Simulation summary

PBEsol predicts that Co4Ge6SnSi in Cm has an E_f of -0.22 eV per atom.
LDA gives hexagonal ScRuSi an E_f of -0.96 eV per atom.
r²SCAN+D3(BJ) gives BaPdO3 in C2/m an E_f of -1.67 eV per atom.
HSE06 predicts that Ti2Co in Fd-3m has an E_f of -0.08 eV per atom.
rev-vdW-DF2 predicts that TiNb2CN2 in I4/mmm (remark: doubtful: it includes the strain energy of another functional's geometry) has an E_f of -1.20 eV per atom.
r²SCAN+SOC predicts that Sc2PtPd in Fm-3m (remark: doubtful: it includes the strain energy of another functional's geometry) has an E_f of -1.14 eV per atom.
MACE-MPA-0 (machine-learned potential) predicts that rhombohedral perovskite lanthanum aluminate has an E_f of -3.47 eV per atom. Experimentally, it has a formation enthalpy of -3588 kJ/mol for La2Al2O6 (298 K).
r²SCAN predicts that Ti3Co2Ga3 in P-62m has an E_f of -0.48 eV per atom.
PET-OMat-S+D3(BJ) (machine-learned potential) gives Ga6N2P3As in Cm an E_f of -0.29 eV per atom.
vdW-DF3-opt2 predicts that ScHfGe4 in Amm2 (remark: doubtful: it includes the strain energy of another functional's geometry) has an E_f of -0.59 eV per atom.
HSE06 predicts that Mg4Pd6SnPb in C2/m has an E_f of -0.79 eV per atom.
mBEEF gives LaY2Cu in P4/mmm (remark: doubtful: it includes the strain energy of another functional's geometry) an E_f of -0.12 eV per atom.
PET-OMat-S (machine-learned potential) predicts that Ca2NiAgC in P4/mmm has an E_f of -0.19 eV per atom.
PBEsol gives BaIrSO in P21/m an E_f of -1.33 eV per atom.
PET-OMat-S (machine-learned potential) predicts that ordered Mg0.75Hg0.25Te in P-43m has an E_f of -0.69 eV per atom.
PBEsol gives SrNiPb3 in I4mm an E_f of -0.26 eV per atom.
PBEsol predicts that Hg3SeTe2 in Imm2 has an E_f of -0.16 eV per atom.
SevenNet-0 (machine-learned potential) predicts that Co6HfTi2Si6 in Fmmm has an E_f of -0.70 eV per atom.
HSE06 gives Ti6Ni3AgAl2 in I4mm (remark: doubtful: it includes the strain energy of another functional's geometry) an E_f of -0.21 eV per atom.
PBEsol predicts that MnFe5Ni4 in Pmmm (remark: doubtful) has an E_f of -0.04 eV per atom.
PET-OMAD-S (machine-learned potential) gives MgCuPI in Pmm2 an E_f of -0.28 eV per atom.
r²SCAN gives eta-AuSn4 in Ccce an E_f of 0.02 eV per atom. Experiment gives AuSn4 (η, Aea2) a formation enthalpy of -38.7 kJ/mol (273 K).
r²SCAN gives Hf4Pd2Ag5Au in I4mm an E_f of -0.34 eV per atom.
r²SCAN predicts that FeCo4Ni2 in R3m has an E_f of 0.01 eV per atom.
PET-MAD-S 1.6 (machine-learned potential) gives Sc4Cu3AuGa4 in Pm an E_f of -0.62 eV per atom.
SevenNet-l3i5+D3(BJ) (machine-learned potential) gives Sr3SiO in Pnma an E_f of -1.41 eV per atom.
MACE-MPA-0+D3(BJ) (machine-learned potential) predicts that calcium metatantalate in C2/m has an E_f of -3.19 eV per atom.
HSE06 gives AgAlSiTeSe3 in P1 an E_f of -0.57 eV per atom.
LDA predicts that Sc3FeRu2Si3 in Amm2 has an E_f of -0.89 eV per atom.
rVV10 predicts that CuAsO2 in P-1 has an E_f of -0.92 eV per atom.
r²SCAN gives ordered Cs2SeTe1.5S0.5 in P1 an E_f of -0.91 eV per atom.
r²SCAN+D4 gives AgBrCl in P21/m an E_f of -0.51 eV per atom.